{"formula": "aqueous binding of H2P2O7²⁻ to [Zn(H2O)6]²⁺ yielding [Zn(H2P2O7)(H2O)4] + 2 H2O", "case": "ligand, in any protonation state: pyrophosphate", "xc": "ωB97M-V/SMD//B3LYP-D4 with 12 explicit outer waters", "remark": "this method missed its lab check; the method's mean absolute error on like measurements is 1.8 log units", "log10 of the binding constant at 25 °C": 5.2, "standard Gibbs energy of reaction at 25 °C [kJ/mol]": -29.6}
{"formula": "4H-SiC", "case": "P(Si), 4H polytype, quasicubic silicon site, +1 charge state, defect density 1 × 10²⁰ cm⁻³, without phonon-electron scattering, orientational average", "xc": "HSE06 (partly with r2SCAN force constants) + T-matrix and Boltzmann transport", "remark": "the same calculation in r2SCAN missed its lab check on dopants that give free carriers; the defect's scattering is probably a little low", "lattice thermal conductivity at 200 K [W/(m K)]": 948, "lattice thermal conductivity at 400 K [W/(m K)]": 289, "lattice thermal conductivity at 600 K [W/(m K)]": 168}
{"formula": "bare GaN(10-10) surface", "case": "surface Ga atom (bonded to 3 N, and to O of the adsorbate; 0.1 Å above the adsorbate-free surface's top heavy atom) beside reacted EtOH (split into C2H5O (on Ga) and H (on N)), surface coverage 1.01 nm⁻²", "xc": "PBEsol ΔSCF on r2SCAN+rVV10 geometries", "remark": "its lab check passed, but had no case like this; other products may be lower", "core-level Ga 2p3/2 binding-energy shift (relative to the substrate's own line) [eV]": 0.16}
{"formula": "gaseous PH2Cl⁺", "case": "doublet, cation of: chlorophosphine", "xc": "ωB97X-D3(BJ)", "P-H distance (center to ligand) [Å]": 1.406, "P-Cl distance [Å]": 1.928, "Cl-P-H angle [degrees]": 111, "H-P-H angle [degrees]": 111}
{"formula": "dissociation of adsorbed Al(C2H5)Cl into adsorbed AlCl and C2H5 on the Al-terminated Al3Ti(110) surface", "xc": "rev-vdW-DF2", "Al-C distance in the transition state (breaking bond) [Å]": 2.59, "magnitude of the transition state's imaginary frequency (rigid slab) [cm-1]": 65, "net Bader charge on the adsorbate in the transition state [e]": -0.86, "zero-point correction to the forward barrier [eV]": -0.02}
{"formula": "amorphous InGaZnO4", "case": "Ga atom (bonded to 4 O; 3.55 Å from the defect) at an O vacancy holding two H (charge +2; as one H on metal and a hydroxyl; the missing O was bonded to 2 In and 1 Zn; nearest metals In at 2.0 Å, In at 2.3 Å, Zn at 2.7 Å, Ga at 3.4 Å and Ga at 3.6 Å)", "xc": "r²SCAN", "remark": "not checked against measurements; a learned potential made the glass; the structure isn't a minimum in HSE06; without the cell's charged background, about 0.2 eV higher per unit of positive charge; with the core hole its sign may differ", "initial-state Ga 1s binding-energy shift (relative to its element's mean in the defect-free film) [eV]": -0.21, "initial-state Ga 1s binding-energy shift (relative to the same atom without the defect) [eV]": -0.15}
{"formula": "Sn–O bond-breaking reaction of HBr with the Sn(CH3)(OH)2-OSn(OH)2CH3 cluster (Sn-oxo photoresist model) in water", "case": "route starting with metal binding of the new group, in 1 M pre-associated etchant with 3 extra explicit solvent waters", "xc": "ωB97M-V/SMD//B3LYP-D4", "remark": "this method missed its lab check; no saddle was found, so a constrained structure stands in for it; includes the metal's uptake of water; the metal may hold too few waters; forms with a further bridge, which can be much lower, were left out", "electronic energy of the second transition state relative to the separated reactants (Sn-O breaks) [kJ/mol]": -81.1}
{"formula": "hydroxylated (101) surface of α-cristobalite SiO2, 4.9 OH nm⁻², all single silanols", "case": "reaction O-Zr(NMe2)3* + H2O → O-Zr(NMe2)2(OH)* + HNMe2 (co-reactant's ligand exchange; following O-H* + Zr(NMe2)4 → O-Zr(NMe2)3* + HNMe2; the grafted Zr is bonded to one O and one OH of the surface), A = 1.63 nm² per surface cell", "xc": "ωB97M-V//r2SCAN+rVV10", "remark": "r2SCAN+rVV10 missed its lab check on barriers; a barrierless path may exist; a lower path may exist; other bonds change too; the starting surface has a lower form", "activation barrier (from the start of the path) [eV]": 0.20, "transition-state energy (relative to the separated reactants) [eV]": -0.77, "reverse barrier (from the adsorbed products) [eV]": 0.65}
{"formula": "aqueous [Zr(C2H6O7P2)(H2O)6]²⁺", "case": "square antiprismatic, singlet, ligand bound by 2 phosphoryl O, protonated at alcohol O and phosphoryl O ×2; ligand, in any protonation state: 1-hydroxyethane-1,1-diphosphonate", "xc": "ωB97M-V/SMD//B3LYP-D4 with no outer waters", "HOMO energy [eV]": -10.354, "LUMO energy (may be a diffuse state) [eV]": 0.335, "continuum solvation energy [kJ/mol]": -1084.1, "dipole moment (about the center of mass) [D]": 32.96}
{"formula": "the aqueous half-reaction [Cr(OH)(H2O)5]²⁺ + e⁻ ⇌ [Cr(OH)(H2O)4]⁺ + H2O", "xc": "r2SCAN-D4/SMD//B3LYP-D4 with 12 explicit outer waters", "remark": "the method's mean absolute error on like measurements is 0.30 V", "standard reduction potential vs SHE [V]": -1.03}
{"formula": "reaction Rh(CH3C(O)CHC(CH2)O)(acac)2* → Rh(acac)2* + CH3C(O)CHC(CH2)O* on Rh(111) precovered with 15.9 Si per nm²", "case": "1.57 nm² cell, acac: acetylacetonate", "xc": "rev-vdW-DF2", "remark": "the saddle has no imaginary mode on a rigid slab; the saddle is mainly another motion than the bond's breaking", "Rh-O distance in the transition state (breaking bond) [Å]": 2.42, "net Bader charge on the adsorbate in the transition state [e]": -5.43, "zero-point correction to the forward barrier [eV]": -0.01}
{"formula": "an isolated pair of neutral Mo atoms", "case": "lowest electronic state found, relative to the separate atoms", "xc": "scalar-relativistic Hartree-Fock", "remark": "not checked against measurements", "interaction energy (0.7 Å apart) [eV]": 868.3, "interaction energy (0.8 Å apart) [eV]": 522.6, "interaction energy (0.9 Å apart) [eV]": 309.9, "interaction energy (1 Å apart) [eV]": 184.1, "interaction energy (1.1 Å apart) [eV]": 110.6, "interaction energy (1.2 Å apart) [eV]": 66.92}
{"formula": "MoSi2", "sg": "I4/mmm", "case": "Al on Si's site at the stacking fault on (110), with a shift of 1/4[1-11]", "xc": "r²SCAN", "remark": "not checked against measurements", "segregation energy (on the site nearest the fault plane, negative if bound) [eV]": -0.121}
{"formula": "non-crystalline In–Ga–Zn oxide with [In]:[Ga]:[Zn] = 4:1:1", "case": "In atom (bonded to 5 O; 2.62 Å from the defect) at interstitial H (charge -1; as H on metal; nearest metals In at 1.8 Å, Zn at 2.1 Å, In at 2.6 Å, Zn at 2.8 Å and In at 3.0 Å)", "xc": "LAK on r2SCAN geometries", "remark": "such values missed their lab check, which had only other elements; a learned potential made the glass; usually not the lowest form at this charge", "quadrupole coupling C_Q of ¹¹⁵In [MHz]": 153}
{"formula": "NiSi2", "case": "densely packed step exposing a triangular microfacet (step B) on the (111) facet, fluorite structure, unreconstructed, terrace ending in a whole Si-Ni-Si layer, one layer high, from the vicinal (553) surface with terraces 14.3 Å wide, second lowest-energy edge termination in PBEsol at midway chemical potentials, whose least coordinated atom is Ni with 4 neighbours, with 1 fewer Si atom per period than the crystal and its terraces would have, for the Ni atom with 4 neighbours within 2.80 Å", "xc": "GGA-PBEsol", "outward displacement from the bulk site (normal to the vicinal surface) [Å]": -0.25, "mean change in its bond lengths from the bulk [%]": -3.5, "centre of its occupied d states (relative to the Fermi level) [eV]": -2.13}
{"formula": "Ti diffusion in bulk bcc W", "xc": "GGA-PBEsol", "remark": "the same calculation in r2SCAN missed its lab check", "migration barrier of the pair of substitutional Ti and a vacancy on W sites [eV]": 1.85}